First-principles data

Crystal & Case & Method & Remark & Result \\
\hline
non-crystalline In–Ga–Zn oxide with [In]:[Ga]:[Zn] = 1:4:1 & O atom (neighbours Ga at 1.83 Å (which has 3 O), Ga at 1.86 Å (4 O), Zn at 1.99 Å (4 O); 2.99 Å from the defect) at an O vacancy (charge +1; the missing O was bonded to 3 Ga; nearest metals Ga at 1.8 Å, Ga at 2.4 Å, Ga at 2.8 Å, Ga at 2.9 Å and Ga at 3.1 Å) & LAK on r2SCAN geometries & a learned potential made the glass; this form is never the stable one in HSE06 & atomic s spin population ρs in the PAW sphere 0.006 electrons; atomic p spin population (PAW sphere) 0.059 electrons \\
amorphous InGaZnO4 (cooled at 3 K/ps) & Ga atom (neighbours O at 1.83, 1.84, 1.86 and 1.88 Å; nearest metal Zn at 2.99 Å; 3.95 Å from the defect) at an O vacancy (charge +1; the missing O was bonded to 2 Ga and 1 Zn; nearest metals Ga at 1.6 Å, Zn at 1.7 Å, Ga at 2.1 Å, Zn at 3.6 Å and Zn at 3.6 Å) & LAK on r2SCAN geometries & a learned potential made the glass; this form is never the stable one in HSE06 & atomic s spin population ρs in the PAW sphere 0.002 electrons; atomic p spin population (PAW sphere) 0.003 electrons; d-orbital spin population in the atom's PAW sphere 0.001 electrons \\
amorphous indium zinc oxide with an atomic In:Zn ratio of 1:2 & In atom (neighbours O at 2.06, 2.13, 2.14, 2.19 and 2.20 Å; nearest metal Zn at 2.92 Å; 3.22 Å from the defect) at an O vacancy (charge +1; the missing O was bonded to 1 In and 3 Zn; nearest metals Zn at 1.7 Å, In at 1.8 Å, Zn at 2.2 Å, Zn at 2.7 Å and In at 3.2 Å) & HSE06 on r2SCAN geometries & a learned potential made the glass; it may ionize in a larger cell; this form is never the stable one in HSE06 & atomic s spin population ρs in the PAW sphere 0.006 electrons; atomic p spin population (PAW sphere) 0.003 electrons; d-orbital spin population in the atom's PAW sphere 0.000 electrons \\
non-crystalline In–Ga–Zn oxide with [In]:[Ga]:[Zn] = 1:2:1 & O atom (neighbours Ga at 1.86 Å (which has 4 O), Zn at 1.89 Å (5 O), Ga at 1.92 Å (3 O), Zn at 2.41 Å (5 O); 2.72 Å from the defect) at an O vacancy (charge +1; the missing O was bonded to 2 Ga and 1 Zn; nearest metals Ga at 1.6 Å, Zn at 2.6 Å, Ga at 2.7 Å, Ga at 2.9 Å and Ga at 3.1 Å) & LAK on r2SCAN geometries & a learned potential made the glass; this form is never the stable one in HSE06 & atomic s spin population ρs in the PAW sphere 0.008 electrons; atomic p spin population (PAW sphere) 0.056 electrons \\